First-principles data

1. AgAl2Te3I (Cm): DFT-HSE06 (remark: doubtful: it includes the strain energy of another functional's geometry) enthalpy of formation -0.58 eV per atom
2. ordered GaAs₀.₈P₀.₂ (Imm2): DFT-r2SCAN enthalpy of formation -0.47 eV per atom
3. ZrV3 (Fm-3m): DFT-HSE06 enthalpy of formation 0.26 eV per atom
4. Cs₂SiCl₄Br₂ (I4/mmm): DFT-HSE06 enthalpy of formation -1.57 eV per atom
5. NbSi (Cmcm): DFT-r2SCAN enthalpy of formation -0.61 eV per atom
6. AgAu3Al4 (I4mm): DFT-r2SCAN enthalpy of formation -0.28 eV per atom
7. AgCuHgSnSe₄ (I4̄): DFT-r2SCAN enthalpy of formation -0.32 eV per atom
8. ScPt₂Ga (P4/mmm): DFT-r2SCAN enthalpy of formation -1.01 eV per atom